Within rev-vdW-DF2, BP (P-6m2) is found to have a cell length a of 3.210 Å, a c of 7.156 Å, a ρ of 2.173 g/cc, an average nearest-neighbor distance of 1.853 Å, a shortest bond length from B to its first coordination sphere of 1.853 Å and a maximum first-shell B–neighbour separation r_max of 1.853 Å. When BP (sphalerite, F-43m) is measured, the density is 2.97 g/cm³ (theoretical (X-ray) density).
Within HSE06 hybrid DFT, Ag2InScO4 (P-3m1) is found to have a calculated Eg^dir of 2.940 eV.
Ga2Cd3SnO8 (Cm) was studied in r2SCAN meta-GGA, where its average Ga-site bond length (6 nearest neighbors) equals 2.100 Å.
Sn2CGe (Pmm2) was studied in DFT (PBE), where its ρ equals 5.930 g/cc, its average nearest-neighbor distance equals 2.260 Å, its cell length a equals 3.255 Å, its cell parameter along the b axis equals 4.351 Å, its c equals 6.367 Å and its average distance from the Sn site to its first coordination shell equals 2.742 Å.
Within HSE06@PBE, LuSi2NbO8 (I-4m2) (+1.5% biaxial strain in the (001) plane) is found to have a calculated Eg^dir of 5.053 eV.
A sheet of WMoTe4 (-1.2% biaxial strain in its plane) was studied in HSE06@PBE, where its calculated VBM–CBM gap equals 1.62 eV.
Within WC, Sc2BiAlO6 (R3) (-2% uniaxial strain along [0001]) is found to have a strain energy Es of 2.424 meV atom⁻¹ and a uniaxial normal stress (compression negative) of -3.274 GPa.
MnVAsSb (P3m1) (at 2 GPa) was studied in DFT (PBEsol), where its cell length a equals 3.602 Å, its c equals 5.937 Å, its ρ equals 7.533 g/cc and its average nearest-neighbor distance equals 2.500 Å.